First-principles data

monoclinic hafnia (space group No. 14), O-site S next to Hf-site Si (S_{O}–Si_{Hf}), lowest-energy configuration for each charge state; HSE06 (remark: not checked against measurements); relaxation volume of the defect with charge 0 8.3 Å3; slope of the defect formation energy versus biaxial strain in the (001) plane (tensile positive) for charge state 0 12 meV/%; ∂E_form/∂ε for [100] uniaxial loading with free lateral relaxation, tensile strain positive, charge 0 -30 meV/%
a-InGaZnO (In:Ga:Zn = 1:3:6), O atom (bonded to 2 In and 2 Zn; 2.61 Å from the defect) at an O vacancy holding one H (charge +1; as H on metal; the missing O was bonded to 3 In and 1 Zn; nearest metals In at 2.2 Å, In at 2.5 Å, Zn at 2.5 Å, In at 2.5 Å and In at 3.0 Å); r²SCAN (remark: not checked against measurements; a learned potential made the glass; without the cell's charged background, about 0.2 eV higher per unit of positive charge; with the core hole its sign may differ); initial-state contribution to the O 1s binding energy shift from the average over O atoms in the defect-free film 0.39 eV; ΔEB(O 1s, initial state) with respect to the same site in the defect-free cell -0.05 eV
bcc tantalum, Vac_{Ta}-mediated Re_{Ta} diffusion, path: the lowest for long-range travel; r²SCAN; migration energy 2.12 eV
the aqueous cleavage of the Si-C bond of Si(OH)2F-CH3 (a cluster model of a low-k organosilicate) by H3PO4, 3 further explicit waters, etchant at 1 mol/L, associative path; PBE0-D3(BJ)/SMD//B3LYP-D4 (remark: this method missed its lab check); ΔG‡ at 25 °C (maximum rise in G from the reactants or any prior minimum) 159.0 kJ/mol; log₁₀(k_TST/s⁻¹) per bond (25 °C, [etchant] = 1 M) -15.1
hexagonal gallium nitride, N-site P next to N-site P (P_{N}–P_{N}), charge +1, spin 1/2, about Cs symmetry, nucleus: Ga with 2 N at 1.87 Å and 2 P at 2.23 Å, 2.23 Å from the atom with the most spin; DD-PBE0 on HSE06 geometries (remark: this charge is never the stable one); net spin within the atom's Voronoi cell 0.051 electrons
amorphous HfO2 capacitor with Ti3AlC(001) electrodes, Hf atom (bonded to 5 O at 2.04 to 2.14 Å and 1 F at 2.28 Å; bonded to the added F; 2.9 Å into the amorphous HfO2 from the electrode's outer plane) at F on O's site (1.8 Å into the amorphous HfO2 from the electrode's outer plane) in a stack; LAK ΔSCF on r2SCAN geometries (remark: atoms' shifts narrowly missed their lab check; one small model of the interface; the stack's own moments are left out; without the defect, a final state screened by an electron from the metal, up to 1 eV under the poorly screened one; a final state screened by an electron from the metal, up to 1 eV under the poorly screened one; the frozen core made Hf's shifts 21% too large in test molecules); change in the same atom's Hf 4f binding energy on introducing the defect 0.11 eV
tetragonal STO, Ti-site Al next to an O vacancy defect (Al_{Ti}–Vac_{O}), charge +2, spin 1/2, on the O site with 4 Sr and 2 Ti at a mean 2.49 Å, about C1 symmetry, nucleus: O with 1 Al at 1.85 Å, 1 Ti at 2.28 Å and 4 Sr at 2.70 to 2.93 Å, with the most spin, mean of 2 alike; r2SCAN on HSE06 geometries (remark: some of the distortion may be the host's own); eQV_zz/h at the ¹⁷O nucleus -6.70 MHz; net spin within the atom's Voronoi cell 0.444 electrons
a-In-Ga-O (cation ratio In:Ga = 2:1), O atom (bonded to 2 In and 1 Ga; 3.18 Å from the defect) at interstitial H (charge -1; as H on metal; nearest metals In at 1.8 Å, In at 2.3 Å, Ga at 2.5 Å, In at 3.2 Å and Ga at 3.5 Å); HSE06 on r2SCAN geometries (remark: such values missed their lab check; a learned potential made the glass; usually not the lowest form at this charge); oxygen-17 quadrupolar coupling C_Q 4.72 MHz